Simulation summary

DFT (PBEsol) run on Al3GaO10Ti2 (Cm, #8) finished: orientationally averaged effective hole mass (harmonic average) = 1.099 m0, formation energy referenced to the Cmcm phases of Al2TiO5 and Ga2TiO5 = 4.191 meV atom⁻¹
mBEEF run on Ga5P2As3 (Imm2) finished: orientationally averaged effective hole mass (harmonic average) = 0.181 m0
AM05 run on Ba2SrS3 (P-3m1) finished: orientationally averaged effective hole mass (harmonic average) = 0.535 m0, GH = 27.87 GPa, polycrystalline Young's modulus (Hill) = 69.62 GPa, elastic constant C11 = 80.45 GPa, elastic constant C12 = 25.05 GPa
r2SCAN meta-GGA run on Ba2Br2HgO2 (C2/m, #12) (remark: doubtful) finished: orientationally averaged effective hole mass (harmonic average) = 3.010 m0
r2SCAN+rVV10 run on HgSTe4Zn4 (R3m, #160) (remark: doubtful: the gap is so narrow that the bands may be inverted) finished: orientationally averaged effective hole mass (harmonic average) = 0.162 m0
r2SCAN meta-GGA run on wurtz-stannite AgCd2GaSe4 (Pmn21) finished: orientationally averaged effective hole mass (harmonic average) = 0.284 m0
r2SCAN meta-GGA run on HfO8SiTiZr (I-4, #82) finished: orientationally averaged effective hole mass (harmonic average) = 2.379 m0
DFT (PBEsol) run on Br3ClCs4I4Sn2 (C2/m, #12) finished: orientationally averaged effective hole mass (harmonic average) = 0.164 m0, formation energy referenced to the I4/mmm phases of Cs2SnCl2I2 and Cs2SnBr2I2 = 0.760 meV atom⁻¹
DFT-LDA run on TiSnPtS6 (R3), sheet, 3 layers finished: orientationally averaged effective hole mass (harmonic average) = 3.107 m0
LMBJ run on Be3HgS2Te2 (Cmm2, #35) finished: orientationally averaged effective hole mass (harmonic average) = 0.293 m0
AM05 run on Cs2RbKCd4P4 (C2/m) finished: orientationally averaged effective hole mass (harmonic average) = 0.083 m0
TASK run on AgAlSiTe4 (I-4, #82) (remark: doubtful) finished: orientationally averaged effective hole mass (harmonic average) = 0.388 m0
DFT (PBEsol) run on Cd4ZnSe2Te3 (R3m) (remark: doubtful: the gap is so narrow that the bands may be inverted) finished: orientationally averaged effective hole mass (harmonic average) = 0.129 m0
DFT (PBEsol) run on Cd6S9SeTe2Zn6 (P31m, #157) finished: orientationally averaged effective hole mass (harmonic average) = 0.276 m0, formation energy referenced to the P3m1 phases of Cd2Zn2S3Se and Cd2Zn2S3Te = -1.589 meV atom⁻¹
r2SCAN+D3(BJ) run on ClFO3Te2 (P1, #1) (remark: doubtful) finished: orientationally averaged effective hole mass (harmonic average) = 3.106 m0
GLLB-SC run on AsCa2MgP (Cmc21, #36) finished: orientationally averaged effective hole mass (harmonic average) = 1.140 m0
BEEF-vdW run on Rb2KAt3 (P-3m1) finished: orientationally averaged effective hole mass (harmonic average) = 1.013 m0
GAM run on BeBr3Tl (C2/m, #12) finished: orientationally averaged effective hole mass (harmonic average) = 1.567 m0
HSE06+D3 run on F2HfO6P2 (P-3m1, #164) finished: orientationally averaged effective hole mass (harmonic average) = 2.121 m0
r2SCAN meta-GGA run on Ga5P4As (I-4m2) finished: orientationally averaged effective hole mass (harmonic average) = 0.209 m0
DFT (PBEsol) run on AgAuCl6Fr2 (I4/mmm, #139) finished: orientationally averaged effective hole mass (harmonic average) = 0.338 m0, GH = 9.09 GPa, polycrystalline Young's modulus (Hill) = 23.19 GPa, elastic constant C11 = 33.80 GPa, elastic constant C12 = 16.43 GPa
DFT (PBEsol) run on O6Pt2Sn (C2/m, #12), two-dimensional structure, 2 ML finished: orientationally averaged effective hole mass (harmonic average) = 1.696 m0
DFT (PBEsol) run on KCaAs (P4/nmm) (remark: doubtful: two programs disagree under PBEsol) finished: orientationally averaged effective hole mass (harmonic average) = 1.986 m0
optB88-vdW run on GaHgITe (P3m1, #156), two-dimensional structure, 2 ML finished: orientationally averaged effective hole mass (harmonic average) = 3.294 m0